Computed values

CuPt-ordered In0.5Al0.5P / r2SCAN+rVV10 / calculated gap's slope with the logarithm of the volume 1.92 eV / gap's slope with pressure -24.0 meV per GPa / calculated least direct gap's slope with the logarithm of the volume -6.18 eV
RbBi2F7 in Cmm2, #35 / DFT-r2SCAN / calculated gap's slope with the logarithm of the volume 3.86 eV / gap's slope with pressure -129.2 meV per GPa / calculated least direct gap's slope with the logarithm of the volume -1.94 eV
Cu2PtCl6 in C2/m, #12 / r2SCAN+rVV10 / calculated gap's slope with the logarithm of the volume 0.93 eV / gap's slope with pressure -58.0 meV per GPa / calculated least direct gap's slope with the logarithm of the volume 1.34 eV / growth of the moments for 1% more volume 0.13 %